{"formula": "rutile (titanium(IV) oxide)", "case": "pair made of Al replacing Ti and Ga replacing Ti, charge -1, spin 1/2, about C1 symmetry, nucleus: Ti with 6 O at 1.88 to 2.01 Å, 4.52 Å from the atom with the most spin", "xc": "hybrid DFT (HSE06)", "remark": "this charge is never the stable one", "⁴⁷Ti hyperfine matrix eigenvalue with the smallest absolute value [MHz]": -0.12, "⁴⁷Ti hyperfine matrix eigenvalue with the second-largest absolute value [MHz]": -0.14, "principal titanium-47 hyperfine parameter of greatest magnitude [MHz]": -0.60, "core-polarization contribution to the ⁴⁷Ti isotropic hyperfine coupling [MHz]": 0.00}